Relaxed structures from a DFT study of these cases:
- an O vacancy with added NH near the interface of amorphous La2O3 on amorphous SiO2
- an O vacancy near the interface of amorphous La2O3 on amorphous SiO2

They can include metastable forms and reference structures, such as a clean host or a free molecule. Learned potentials proposed many of the starting structures, and made any amorphous part.

A periodic cell (HLa36NO123Si35, charge -1, net moment 1 μB), relaxed in r2SCAN:
196
Lattice="11 0 0 0 11 0 0 0 26.0342" pbc="T T T"
Si 1.358 3.871 0.042
La 4.872 10.409 0.082
O 5.709 8.055 0.246
O 0.923 8.161 0.352
La 1.313 0.852 0.464
O 7.385 10.81 0.553
O 9.951 0.409 0.79
La 8.696 2.96 0.763
O 2.712 3.307 0.812
O 0.099 3.281 0.868
La 10.313 6.383 0.917
O 2.982 10.438 1.077
La 2.807 6.969 1.389
O 6.122 3.196 1.492
O 8.76 4.917 2.183
La 7.224 8.901 2.421
O 5.359 10.486 2.417
O 9.489 8.187 2.542
O 0.897 6.044 2.598
O 8.596 1.981 2.816
La 6.434 5.237 2.782
O 1.263 0.917 2.891
O 4.075 5.635 2.897
La 2.651 3.731 3.332
La 10.034 10.998 3.281
La 6.354 1.443 3.413
O 2.773 8.243 3.357
La 3.074 10.574 3.501
O 4.104 2.178 4.038
O 6.4 7.411 3.98
La 0.12 7.476 4.23
La 9.56 3.803 4.276
O 7.883 10.192 4.306
O 6.944 3.936 4.518
O 0.351 9.777 4.843
O 0.949 3.526 4.907
La 4.01 7.082 4.938
O 10.02 1.537 5.054
O 3.548 4.832 5.561
O 10.006 5.704 5.603
O 6.285 1.312 5.752
La 1.143 1.383 5.92
O 2.947 10.681 5.926
O 1.808 7.262 6.039
La 7.465 8.53 6.017
La 5.287 3.39 6.139
La 8.417 0.993 6.567
La 1.434 5.023 6.747
O 5.245 8.165 6.785
La 1.125 9.261 7.034
O 9.386 8.108 7.359
O 8.75 3.17 7.488
O 7.37 10.178 7.648
La 4.782 10.48 7.62
O 10.594 0.229 7.696
O 1.47 2.739 7.787
La 8.867 5.72 7.784
O 6.261 4.988 7.974
O 4.984 2.003 8.256
O 2.665 9.903 8.53
O 10.921 5.24 8.581
O 2.898 5.323 8.813
La 4.801 6.74 8.966
La 9.337 9.746 9.13
La 10.487 2.803 9.229
La 6.98 3.044 9.194
La 3.157 2.908 9.41
O 5.037 9.125 9.748
O 8.686 1.377 9.951
O 8.648 4.487 10.051
La 1.149 6.014 10.441
O 0.28 8.718 10.412
O 1.15 3.619 10.732
La 2.642 9.7 10.731
O 2.771 1.169 10.993
O 3.072 7.272 11.041
O 5.951 6.453 11.057
H 5.237 0.399 11.402
O 8.582 9.875 11.392
O 6.525 2.795 11.533
La 6.476 8.761 11.467
O 4.061 3.9 11.604
La 7.984 5.35 12.008
N 5.698 0.012 12.225
La 8.286 1.103 12.179
Si 5.346 3.379 12.465
La 2.015 2.563 12.604
O 10.691 6.289 12.611
La 10.262 8.757 12.591
O 10.932 1.504 12.803
La 4.176 6.21 12.757
O 1.559 9.605 12.996
O 8.793 3.396 13.192
O 1.925 5.045 13.239
O 5.918 4.639 13.288
O 8.167 7.583 13.316
O 4.678 2.241 13.475
Si 5.003 0.632 13.618
Si 0.558 5.661 13.83
O 5.655 7.845 13.773
O 9.609 10.67 14.01
O 3.56 0.036 14.101
Si 10.651 0.854 14.267
Si 2.16 10.233 14.333
Si 7.088 7.777 14.515
Si 9.424 3.524 14.655
O 10.68 4.579 14.677
O 6.164 0.481 14.763
O 1.099 0.35 14.923
O 0.96 6.891 14.894
O 9.997 2.08 15.181
O 7.352 9.159 15.348
O 3.533 6.446 15.424
O 2.499 8.998 15.355
O 7.309 6.597 15.631
O 8.243 4.09 15.651
Si 2.225 7.455 15.725
Si 6.723 10.511 15.927
O 5.604 4.753 16.211
Si 7.207 5.144 16.311
Si 4.211 5.461 16.584
O 7.838 0.302 16.797
O 3.06 4.366 16.927
O 5.445 10.183 16.877
O 2.079 7.422 17.345
O 0.974 2.887 17.724
O 7.603 5.174 17.909
O 4.449 6.431 17.864
Si 8.299 1.146 18.079
O 9.908 1.334 18.131
O 7.578 2.593 18.151
Si 2.374 3.563 18.15
Si 3.312 7.461 18.411
Si 5.197 9.891 18.434
O 3.429 2.419 18.583
O 3.926 8.925 18.591
Si 10.758 2.566 18.75
Si 8.14 3.958 18.836
O 9.765 3.847 18.883
O 6.556 9.21 19.039
O 4.851 0.269 19.217
O 1.953 4.54 19.384
O 7.882 0.415 19.455
Si 3.774 1.342 19.738
O 2.808 6.955 19.834
Si 7.608 9.949 20.033
O 2.431 0.569 20.209
O 0.366 2.196 20.218
O 9.047 9.225 20.246
O 7.62 4.068 20.366
Si 2.49 5.541 20.533
O 4.399 2.194 20.97
Si 1.114 1.017 21.058
O 3.841 4.848 21.08
O 0.317 8.204 21.223
O 0.066 10.802 21.151
Si 10.259 9.42 21.33
O 6.795 10.103 21.411
O 1.468 5.921 21.742
Si 4.398 3.55 21.848
Si 7.459 3.805 21.949
O 5.885 3.874 22.34
Si 1.319 7.471 22.27
O 2.844 8.08 22.256
O 8.002 2.339 22.426
O 1.66 1.529 22.492
O 8.178 4.976 22.778
O 9.54 9.431 22.766
Si 6.281 10.077 22.909
O 4.731 9.671 23.118
O 3.505 3.327 23.18
Si 3.853 8.344 23.474
O 6.361 0.551 23.566
Si 7.559 1.64 23.841
Si 2.464 2.174 23.753
O 4.89 7.16 23.809
O 0.806 7.739 23.772
O 7.159 9.018 23.752
Si 8.745 8.692 23.941
O 8.987 7.116 23.965
Si 8.324 5.652 24.243
O 8.788 0.82 24.529
O 1.356 2.964 24.652
O 0.952 10.307 24.737
O 3.375 1.307 24.764
O 3.027 8.63 24.85
O 7.009 2.722 24.867
O 6.876 5.931 24.953
Si 1.319 8.794 24.972
O 9.228 4.877 25.28
Si 5.528 6.786 25.286
O 9.169 9.283 25.38
La 4.868 3.438 25.704
O 1.383 5.447 25.899
Si 8.819 10.816 25.86
O 4.563 5.721 26.011

A periodic cell (HLa36NO123Si35, charge -1, net moment 1 μB), relaxed in r2SCAN:
196
Lattice="11 0 0 0 11 0 0 0 26.0342" pbc="T T T"
Si 1.366 3.872 0.04
La 4.878 10.405 0.08
O 5.723 8.052 0.251
O 0.931 8.162 0.357
La 1.32 0.849 0.456
O 7.39 10.816 0.561
O 9.957 0.414 0.785
La 8.705 2.963 0.76
O 2.719 3.307 0.81
O 0.107 3.281 0.866
La 10.32 6.383 0.917
O 2.988 10.434 1.071
La 2.811 6.969 1.391
O 6.127 3.2 1.489
O 8.768 4.919 2.179
La 7.229 8.908 2.428
O 5.361 10.486 2.415
O 9.494 8.188 2.542
O 0.899 6.041 2.603
O 8.602 1.984 2.816
La 6.436 5.253 2.764
O 1.266 0.91 2.881
O 4.077 5.636 2.903
La 10.04 0.002 3.276
La 2.649 3.732 3.329
La 6.354 1.451 3.396
O 2.757 8.243 3.358
La 3.078 10.573 3.497
O 4.103 2.178 4.03
O 6.393 7.419 3.982
La 0.118 7.483 4.226
La 9.559 3.799 4.274
O 7.884 10.197 4.311
O 6.952 3.965 4.502
O 0.951 3.511 4.906
La 3.997 7.087 4.944
O 0.347 9.787 4.852
O 10.034 1.533 5.049
O 3.528 4.835 5.562
O 10.036 5.689 5.609
O 6.309 1.348 5.729
La 1.15 1.38 5.93
O 2.959 10.652 5.918
O 1.798 7.271 6.046
La 7.436 8.531 6.024
La 5.293 3.405 6.115
La 8.419 0.982 6.548
La 1.401 5.031 6.725
O 5.221 8.163 6.791
La 1.098 9.268 7.031
O 9.382 8.112 7.327
O 8.773 3.16 7.471
La 4.726 10.483 7.648
O 10.575 0.241 7.703
O 7.348 10.182 7.66
O 1.473 2.746 7.792
La 8.857 5.697 7.782
O 6.267 4.961 7.961
O 4.954 2.018 8.222
O 10.918 5.216 8.595
O 2.564 10.055 8.553
O 2.892 5.331 8.797
La 4.84 6.728 8.968
La 9.298 9.733 9.105
La 10.47 2.768 9.234
La 6.984 2.992 9.172
La 3.181 3.035 9.346
O 4.91 9.064 9.708
O 8.659 1.36 9.926
O 8.645 4.474 10.028
O 0.288 8.598 10.391
La 1.102 6.001 10.451
O 1.229 3.509 10.732
La 2.608 9.544 10.702
O 3.124 1.111 11.04
O 3.024 7.223 11.034
O 5.918 6.457 11.079
H 4.057 0.894 11.266
O 8.575 9.841 11.351
O 6.529 2.898 11.502
La 6.407 8.863 11.482
O 4.046 3.927 11.62
La 7.934 5.339 11.983
La 8.142 1.054 12.181
N 5.828 0.01 12.257
Si 5.343 3.398 12.47
O 10.689 6.291 12.612
La 10.226 8.755 12.585
La 2.089 2.669 12.694
O 0.096 1.569 12.816
La 4.189 6.226 12.772
O 1.531 9.613 12.957
O 8.783 3.382 13.171
O 5.898 4.65 13.317
O 1.91 5.048 13.259
O 8.149 7.584 13.304
O 4.687 2.235 13.443
Si 5.06 0.603 13.585
Si 0.539 5.674 13.845
O 5.634 7.836 13.786
O 9.626 10.732 13.9
O 3.55 0.048 14.009
Si 10.69 0.882 14.228
Si 2.168 10.237 14.286
Si 7.077 7.796 14.507
Si 9.409 3.52 14.633
O 10.666 4.58 14.672
O 1.094 0.312 14.931
O 6.069 0.571 14.895
O 0.953 6.896 14.906
O 10.003 2.082 15.155
O 2.531 8.989 15.288
O 7.338 9.21 15.286
O 3.525 6.439 15.43
O 8.235 4.106 15.629
O 7.313 6.63 15.644
Si 2.233 7.468 15.714
Si 6.686 10.522 15.944
O 5.61 4.776 16.223
Si 7.214 5.165 16.306
Si 4.211 5.468 16.596
O 7.824 0.272 16.827
O 3.064 4.367 16.938
O 5.447 10.093 16.907
O 2.085 7.475 17.333
O 0.986 2.867 17.715
O 7.623 5.175 17.903
O 4.434 6.443 17.875
Si 8.3 1.137 18.084
O 9.911 1.324 18.119
O 7.586 2.59 18.148
Si 2.381 3.548 18.153
Si 3.296 7.472 18.424
Si 5.206 9.867 18.472
O 3.442 2.409 18.579
Si 10.766 2.55 18.74
O 3.926 8.919 18.67
Si 8.153 3.955 18.828
O 9.779 3.837 18.873
O 6.567 9.199 19.086
O 4.873 0.268 19.222
O 1.946 4.508 19.396
O 7.898 0.42 19.473
Si 3.791 1.339 19.739
O 2.755 6.937 19.823
Si 7.624 9.956 20.056
O 2.45 0.565 20.214
O 0.37 2.176 20.209
O 9.059 9.226 20.263
O 7.638 4.066 20.362
Si 2.474 5.524 20.534
O 4.412 2.199 20.967
Si 1.128 1.011 21.056
O 3.84 4.853 21.076
O 0.32 8.19 21.236
O 0.09 10.789 21.164
Si 10.273 9.415 21.345
O 6.819 10.132 21.436
Si 4.405 3.558 21.843
O 1.462 5.901 21.754
Si 7.467 3.803 21.943
O 5.892 3.89 22.33
Si 1.323 7.452 22.278
O 2.852 8.055 22.259
O 7.991 2.33 22.424
O 1.668 1.537 22.488
O 8.192 4.966 22.779
O 9.551 9.432 22.781
Si 6.285 10.079 22.923
O 4.736 9.661 23.114
O 3.517 3.33 23.179
Si 3.86 8.333 23.474
O 6.351 0.549 23.595
Si 2.473 2.179 23.749
Si 7.556 1.64 23.844
O 4.9 7.153 23.816
O 0.815 7.727 23.782
O 7.162 9.016 23.762
Si 8.749 8.691 23.948
O 8.992 7.115 23.964
Si 8.333 5.648 24.242
O 8.787 0.817 24.528
O 1.365 2.97 24.648
O 0.959 10.301 24.735
O 3.379 1.31 24.762
O 7.017 2.731 24.867
O 3.035 8.624 24.851
O 6.886 5.926 24.954
Si 1.327 8.789 24.974
O 9.24 4.877 25.28
Si 5.541 6.783 25.292
O 9.169 9.281 25.389
La 4.873 3.438 25.699
O 1.391 5.449 25.904
Si 8.822 10.818 25.862
O 4.577 5.72 26.023

A periodic cell (HLa36NO123Si35, charge -2), relaxed in r2SCAN:
196
Lattice="11 0 0 0 11 0 0 0 26.0342" pbc="T T T"
Si 1.36 3.919 0.044
La 4.888 10.445 0.113
O 5.694 8.087 0.256
O 0.932 8.22 0.359
La 1.315 0.902 0.467
O 7.389 10.828 0.556
O 9.953 0.449 0.786
La 8.707 3.008 0.793
O 2.709 3.341 0.81
O 0.103 3.318 0.861
La 10.317 6.443 0.952
O 2.99 10.508 1.078
La 2.823 7.032 1.417
O 6.125 3.242 1.487
O 8.773 4.936 2.217
O 5.369 10.562 2.425
O 9.442 8.202 2.507
La 7.192 8.954 2.519
O 0.895 6.17 2.639
O 8.576 2.003 2.826
La 6.428 5.299 2.776
O 1.24 0.972 2.865
O 4.064 5.636 2.892
La 10.046 0.018 3.274
O 3.019 8.331 3.308
La 6.323 1.53 3.411
La 2.609 3.769 3.353
La 3.067 10.644 3.524
O 4.047 2.178 4.022
O 6.407 7.41 4.026
La 10.941 7.473 4.302
La 9.474 3.794 4.361
O 7.926 10.15 4.402
O 6.87 3.968 4.489
O 0.4 9.778 4.753
O 0.885 3.593 4.924
O 10.025 1.525 5.044
La 4.004 7.096 4.952
O 3.517 4.821 5.551
O 9.813 5.76 5.596
O 6.33 1.386 5.727
La 1.145 1.415 5.943
O 2.939 10.753 5.948
O 1.756 7.258 5.953
La 7.49 8.461 6.129
La 5.261 3.404 6.165
La 8.43 0.926 6.554
La 1.44 5.053 6.764
O 5.211 8.148 6.812
La 1.046 9.251 7.006
O 9.61 8.252 7.241
O 8.761 3.152 7.446
La 4.739 10.444 7.646
O 10.645 0.303 7.681
O 7.35 10.163 7.657
O 1.502 2.776 7.785
La 8.842 5.718 7.849
O 6.205 4.905 7.983
O 4.956 1.957 8.254
O 2.648 9.73 8.501
O 10.905 5.245 8.571
O 2.885 5.35 8.796
La 4.825 6.756 8.975
La 10.495 2.774 9.2
La 6.988 2.968 9.161
La 9.354 9.732 9.178
La 3.179 2.952 9.411
O 5.005 9.157 9.784
O 8.696 1.351 9.935
O 8.643 4.418 10.025
La 1.113 6.024 10.444
O 0.27 8.775 10.423
O 1.145 3.631 10.726
La 2.613 9.684 10.718
O 2.759 1.174 10.952
O 5.884 6.448 11.095
O 3.018 7.269 11.073
H 5.282 0.383 11.399
La 6.497 8.748 11.442
O 8.596 9.916 11.429
O 6.511 2.816 11.511
O 4.044 3.907 11.616
La 7.966 5.373 11.945
N 5.752 0.032 12.233
La 8.292 1.12 12.179
Si 5.342 3.392 12.462
La 2.014 2.555 12.582
O 10.722 6.288 12.629
La 10.24 8.748 12.595
O 10.919 1.517 12.801
La 4.162 6.22 12.768
O 1.548 9.608 13.003
O 8.792 3.434 13.194
O 5.911 4.642 13.297
O 1.928 5.007 13.308
O 8.163 7.574 13.336
O 4.679 2.244 13.467
Si 5.017 0.639 13.606
O 5.647 7.852 13.795
Si 0.565 5.66 13.861
O 9.613 10.682 14.042
O 3.569 0.032 14.071
Si 10.65 0.873 14.269
Si 2.161 10.251 14.323
Si 7.081 7.782 14.524
Si 9.412 3.55 14.659
O 10.654 4.618 14.725
O 6.152 0.494 14.78
O 1.115 0.387 14.912
O 0.969 6.906 14.914
O 9.997 2.105 15.181
O 3.539 6.483 15.446
O 2.495 9.032 15.37
O 7.351 9.166 15.362
O 8.224 4.088 15.67
O 7.306 6.613 15.658
Si 2.227 7.487 15.734
Si 6.72 10.519 15.93
O 5.596 4.771 16.235
Si 7.201 5.157 16.32
Si 4.211 5.495 16.6
O 7.832 0.316 16.805
O 5.447 10.191 16.893
O 3.053 4.408 16.95
O 2.081 7.462 17.358
O 0.977 2.913 17.731
O 7.598 5.191 17.923
O 4.45 6.463 17.884
Si 8.3 1.165 18.077
O 9.909 1.358 18.124
O 7.575 2.611 18.165
Si 2.373 3.592 18.164
Si 3.31 7.494 18.424
Si 5.201 9.914 18.45
O 3.432 2.448 18.587
O 3.928 8.955 18.624
Si 10.757 2.586 18.749
Si 8.139 3.978 18.844
O 9.764 3.867 18.886
O 6.559 9.234 19.062
O 4.86 0.3 19.225
O 1.948 4.554 19.41
O 7.896 0.437 19.459
Si 3.783 1.375 19.744
O 2.791 6.981 19.84
Si 7.617 9.976 20.045
O 2.441 0.603 20.217
O 0.36 2.212 20.217
O 9.055 9.246 20.25
O 7.629 4.091 20.378
Si 2.493 5.568 20.545
O 4.412 2.232 20.968
Si 1.119 1.045 21.062
O 3.86 4.889 21.071
O 0.083 10.818 21.15
O 0.315 8.219 21.233
Si 10.266 9.443 21.337
O 6.814 10.149 21.424
Si 4.406 3.589 21.847
O 1.48 5.946 21.762
Si 7.468 3.833 21.962
O 5.891 3.909 22.345
Si 1.324 7.498 22.285
O 2.845 8.115 22.258
O 8.006 2.365 22.435
O 1.655 1.573 22.492
O 8.187 5.002 22.791
O 9.54 9.471 22.766
Si 6.283 10.122 22.918
O 4.732 9.711 23.097
O 3.497 3.377 23.165
Si 3.856 8.389 23.474
O 6.352 0.595 23.573
Si 2.462 2.225 23.751
O 4.893 7.206 23.808
O 0.811 7.774 23.784
O 7.16 9.065 23.763
Si 7.561 1.674 23.855
O 8.98 7.156 23.939
Si 8.746 8.732 23.943
Si 8.325 5.694 24.252
O 8.784 0.839 24.527
O 1.357 3.027 24.641
O 0.956 10.351 24.722
O 3.377 1.36 24.753
O 3.032 8.68 24.848
O 7.018 2.763 24.875
O 6.873 5.978 24.948
Si 1.324 8.843 24.977
O 9.227 4.935 25.299
Si 5.522 6.825 25.289
O 9.185 9.314 25.377
La 4.863 3.473 25.718
O 1.382 5.495 25.923
Si 8.822 10.843 25.867
O 4.554 5.755 26

A periodic cell (HLa36NO123Si35, charge +1, net moment 1 μB), relaxed in r2SCAN:
196
Lattice="11 0 0 0 11 0 0 0 26.0342" pbc="T T T"
La 4.919 10.485 0.064
O 4.701 5.79 0.218
O 5.792 8.151 0.272
La 1.35 0.878 0.39
O 0.93 8.181 0.35
O 7.426 10.874 0.58
O 2.752 3.352 0.701
O 9.982 0.469 0.812
La 8.734 2.994 0.779
O 0.162 3.351 0.892
La 10.308 6.421 0.858
O 3.007 10.466 1.071
La 2.796 7.05 1.378
O 6.014 3.2 1.502
O 8.725 4.933 2.186
La 7.312 8.994 2.419
O 0.922 6.072 2.529
O 9.514 8.184 2.476
O 5.358 10.62 2.451
La 6.319 5.309 2.686
O 1.363 1.067 2.88
O 8.572 2.045 2.898
La 2.37 3.861 3.11
O 3.962 5.619 3.106
La 10.134 0.142 3.286
O 2.72 8.32 3.319
La 6.386 1.562 3.391
La 3.09 10.579 3.437
O 6.376 7.47 3.879
La 0.146 7.538 4.173
La 9.421 4.018 4.333
O 8.06 10.233 4.336
O 6.812 3.963 4.442
O 3.572 2.522 4.556
O 0.412 9.825 4.82
O 0.887 4 4.913
O 10.24 1.733 5.008
La 4.085 7.241 4.962
O 9.447 6.128 5.511
O 6.285 1.331 5.7
La 1.44 1.723 5.677
O 1.711 7.401 6.023
La 7.651 8.383 5.972
O 3.073 10.704 5.981
La 5.243 3.473 6.155
O 3.907 5.414 6.327
La 8.53 0.973 6.379
O 5.49 8.199 6.708
La 1.609 5.218 6.898
La 1.38 9.5 6.969
O 8.776 3.092 7.478
La 5.057 10.56 7.489
O 7.485 10.297 7.553
O 10.682 0.172 7.738
O 1.621 2.826 7.693
La 8.785 5.623 7.87
O 8.846 7.91 7.973
O 6.322 4.901 8.106
O 5.043 1.965 8.258
O 3.114 9.237 8.538
O 10.962 5.241 8.586
La 4.812 6.704 8.768
O 2.905 5.367 9.036
La 10.604 2.745 9.114
La 7.054 2.907 9.219
La 9.356 9.846 9.182
La 3.229 2.915 9.412
O 5.071 9.177 9.613
O 8.874 1.334 10.026
O 8.627 4.465 10.119
La 1.161 5.994 10.526
O 0.252 8.746 10.554
O 1.128 3.596 10.712
O 2.587 1.134 10.81
La 2.62 9.68 10.867
O 6.071 6.533 10.995
O 3.078 7.341 11.26
O 8.471 9.786 11.408
H 4.871 0.29 11.467
O 6.472 2.454 11.539
O 4.089 3.785 11.587
La 6.35 8.75 11.577
La 8.005 5.309 12.092
La 8.444 1.105 12.235
N 4.929 10.643 12.253
Si 5.355 3.201 12.439
La 1.967 2.522 12.553
O 10.607 6.252 12.636
La 10.254 8.756 12.688
La 4.195 6.101 12.773
O 10.961 1.445 12.979
O 1.534 9.714 13.085
O 8.79 3.334 13.23
O 5.987 4.482 13.184
O 1.871 5.016 13.162
O 8.133 7.582 13.297
O 4.621 2.123 13.456
Si 4.78 0.499 13.694
Si 0.518 5.608 13.824
O 5.646 7.751 13.809
O 9.509 10.662 14.032
Si 10.591 0.785 14.428
O 3.394 0.152 14.475
Si 7.089 7.732 14.543
Si 2.067 10.21 14.513
O 6.121 0.31 14.624
Si 9.406 3.471 14.708
O 10.685 4.495 14.674
O 0.922 6.828 14.882
O 0.907 0.161 15.186
O 9.922 2.031 15.28
O 3.495 6.355 15.396
O 2.472 8.896 15.384
O 7.351 9.102 15.383
O 7.357 6.538 15.619
O 8.228 4.053 15.676
Si 2.193 7.356 15.736
Si 6.705 10.479 15.897
O 5.596 4.73 16.166
Si 7.194 5.107 16.335
Si 4.197 5.407 16.581
O 7.804 0.347 16.711
O 3.062 4.307 16.933
O 5.449 10.187 16.877
O 2.053 7.307 17.352
O 0.946 2.882 17.723
O 4.45 6.399 17.837
O 7.561 5.142 17.93
Si 8.269 1.123 18.045
O 9.877 1.319 18.112
O 7.539 2.564 18.181
Si 2.356 3.528 18.164
Si 3.306 7.419 18.396
Si 5.177 9.858 18.427
O 3.893 8.899 18.52
O 3.4 2.379 18.603
Si 10.729 2.543 18.743
O 9.73 3.82 18.897
Si 8.107 3.929 18.86
O 6.513 9.147 19.058
O 4.833 0.225 19.228
O 7.862 0.332 19.386
O 1.954 4.523 19.39
Si 3.76 1.301 19.75
O 2.839 6.938 19.841
Si 7.59 9.892 20.023
O 2.421 0.526 20.224
O 0.351 2.166 20.202
O 9.029 9.171 20.27
O 7.586 4.063 20.391
Si 2.51 5.521 20.53
Si 1.092 0.988 21.041
O 4.395 2.157 20.982
O 3.872 4.827 21.056
O 0.037 10.781 21.142
O 0.351 8.191 21.223
Si 10.262 9.384 21.327
O 6.798 10.098 21.415
Si 4.397 3.526 21.835
O 1.506 5.908 21.754
Si 7.444 3.815 21.973
Si 1.355 7.459 22.268
O 2.891 8.052 22.292
O 5.87 3.836 22.394
O 1.635 1.513 22.478
O 8.019 2.365 22.462
O 8.136 5.014 22.797
O 9.579 9.387 22.785
Si 6.32 10.053 22.921
O 3.476 3.34 23.162
O 4.778 9.637 23.187
Si 3.879 8.319 23.523
O 6.412 0.522 23.602
Si 2.445 2.175 23.713
O 0.831 7.744 23.771
O 7.197 8.981 23.753
Si 7.589 1.641 23.861
O 4.877 7.115 23.927
Si 8.782 8.687 23.973
O 9.033 7.109 24.086
Si 8.334 5.646 24.269
O 8.841 0.851 24.544
O 1.318 2.956 24.616
O 3.36 1.318 24.738
O 0.957 10.316 24.739
O 7.029 2.7 24.915
O 3.036 8.641 24.885
O 6.903 5.929 25.026
Si 1.331 8.801 24.96
O 9.242 4.829 25.276
Si 5.591 6.834 25.385
O 9.189 9.32 25.405
La 4.899 3.513 25.605
O 1.415 5.486 25.834
Si 8.858 10.857 25.873
Si 1.371 3.91 25.994

A periodic cell (HLa36NO123Si35, charge +2, net moment 2 μB), relaxed in r2SCAN:
196
Lattice="11 0 0 0 11 0 0 0 26.0342" pbc="T T T"
La 4.899 10.439 0.019
Si 1.44 3.852 0.093
O 4.668 5.755 0.11
O 5.782 8.101 0.274
O 0.953 8.126 0.379
La 1.376 0.815 0.5
O 7.438 10.884 0.605
La 8.761 2.957 0.672
O 10.01 0.438 0.802
La 10.443 6.278 0.804
O 2.776 3.277 0.882
O 0.144 3.401 0.959
O 3.042 10.411 1.139
La 2.876 7.029 1.389
O 6.114 3.219 1.501
O 8.787 5.014 2.115
La 7.266 8.947 2.373
O 5.414 10.53 2.4
O 0.995 5.993 2.596
La 6.478 5.256 2.74
O 9.552 8.475 2.702
O 8.683 2.051 2.757
O 1.356 0.869 3.035
O 4.119 5.677 2.96
La 6.467 1.492 3.253
La 2.713 3.825 3.345
La 10.057 10.983 3.282
O 2.765 8.29 3.416
La 3.223 10.594 3.509
O 6.449 7.446 3.958
La 9.684 3.911 4.108
O 4.182 2.139 4.204
La 0.212 7.544 4.171
O 7.88 10.411 4.301
O 7.015 3.876 4.507
O 1.002 3.61 4.845
O 10.019 1.657 5.025
La 4.073 7.127 4.951
O 0.246 9.773 5.073
O 5.873 1.179 5.597
O 3.584 4.882 5.6
O 10.034 5.79 5.585
La 1.128 1.427 5.834
La 7.511 8.603 5.961
O 1.829 7.339 6.066
O 2.882 10.693 6.141
La 5.351 3.539 6.18
La 8.334 1.139 6.388
La 1.4 5.091 6.732
O 5.361 8.279 6.709
La 1.288 9.289 7.099
O 7.366 10.405 7.54
La 4.881 10.593 7.538
O 8.607 3.145 7.569
O 10.508 0.42 7.716
O 1.5 2.787 7.702
O 8.956 8.031 7.743
La 8.786 5.684 7.755
O 6.184 5.033 7.983
O 5.07 2.063 8.226
O 10.876 5.225 8.564
O 3.081 9.13 8.607
O 2.852 5.394 8.833
La 4.681 6.873 8.973
La 10.523 2.748 9.116
La 9.277 9.958 9.136
La 3.166 2.964 9.33
La 6.962 3.097 9.32
O 5.014 9.297 9.693
O 8.784 1.426 10.068
O 8.501 4.693 10.107
La 1.143 5.989 10.443
O 0.226 8.914 10.46
O 2.558 1.165 10.745
O 1.117 3.642 10.668
La 2.592 9.755 10.895
O 6.011 6.643 11.028
O 3.094 7.299 11.123
O 8.441 9.831 11.363
H 4.855 0.351 11.504
O 4.08 3.829 11.52
O 6.433 2.468 11.598
La 6.331 8.845 11.666
La 7.989 5.411 12.146
La 8.396 1.161 12.267
N 4.869 10.71 12.297
Si 5.303 3.252 12.441
La 1.949 2.571 12.516
O 10.606 6.326 12.608
La 10.237 8.825 12.636
La 4.161 6.155 12.796
O 10.977 1.463 12.971
O 1.86 5.07 13.11
O 1.533 9.709 13.098
O 8.786 3.394 13.197
O 5.93 4.545 13.171
O 8.113 7.674 13.313
O 4.535 2.198 13.463
Si 4.725 0.575 13.735
Si 0.515 5.663 13.793
O 5.626 7.785 13.834
O 9.485 10.697 13.997
Si 10.575 0.81 14.417
O 3.344 0.201 14.507
Si 2.042 10.223 14.538
O 10.691 4.53 14.624
Si 7.071 7.793 14.573
O 6.074 0.406 14.657
Si 9.404 3.518 14.682
O 0.928 6.854 14.875
O 0.858 0.15 15.194
O 9.897 2.067 15.245
O 3.484 6.365 15.408
O 2.47 8.913 15.401
O 7.302 9.179 15.381
O 8.232 4.118 15.642
O 7.361 6.595 15.63
Si 2.187 7.371 15.755
Si 6.666 10.553 15.921
O 5.607 4.77 16.162
Si 7.201 5.154 16.339
Si 4.197 5.417 16.593
O 7.795 0.389 16.722
O 3.077 4.304 16.944
O 5.413 10.253 16.897
O 2.048 7.315 17.368
O 0.948 2.89 17.747
O 4.446 6.408 17.848
O 7.582 5.177 17.927
Si 8.265 1.157 18.06
O 9.874 1.344 18.136
O 7.543 2.602 18.17
Si 2.363 3.534 18.18
Si 3.303 7.425 18.415
Si 5.163 9.88 18.444
O 3.891 8.905 18.529
O 3.401 2.382 18.628
Si 10.731 2.565 18.774
O 9.733 3.844 18.919
Si 8.112 3.959 18.863
O 6.517 9.173 19.037
O 4.819 0.227 19.276
O 7.842 0.368 19.399
O 1.963 4.537 19.398
Si 3.75 1.312 19.785
O 2.846 6.941 19.862
Si 7.584 9.915 20.016
O 0.351 2.197 20.239
O 2.409 0.548 20.269
O 9.027 9.207 20.271
O 7.564 4.077 20.385
Si 2.492 5.53 20.553
O 4.383 2.167 21.018
Si 1.084 1.017 21.085
O 3.824 4.826 21.136
O 0.335 8.223 21.249
O 0.022 10.816 21.177
Si 10.249 9.418 21.34
O 6.782 10.085 21.409
O 1.466 5.925 21.757
Si 4.383 3.525 21.885
Si 7.432 3.819 21.965
Si 1.333 7.471 22.281
O 2.871 8.057 22.301
O 8.006 2.363 22.448
O 5.865 3.852 22.407
O 1.624 1.521 22.539
O 8.144 5.013 22.778
O 9.56 9.422 22.797
Si 6.308 10.044 22.913
O 3.5 3.296 23.238
O 4.762 9.645 23.194
Si 3.882 8.309 23.513
O 6.409 0.511 23.597
Si 7.575 1.637 23.842
Si 2.462 2.13 23.783
O 0.826 7.738 23.799
O 7.181 8.977 23.759
O 4.915 7.126 23.88
Si 8.769 8.69 23.969
O 9.042 7.116 24.054
Si 8.354 5.652 24.241
O 8.828 0.869 24.563
O 1.377 2.898 24.75
O 3.385 1.26 24.797
O 0.99 10.296 24.816
O 7.006 2.7 24.89
O 3.055 8.605 24.899
O 6.936 5.922 25.023
Si 1.348 8.773 24.993
O 9.294 4.831 25.224
Si 5.601 6.805 25.342
O 9.167 9.308 25.412
La 4.898 3.489 25.637
O 1.522 5.424 25.892
Si 8.863 10.849 25.877
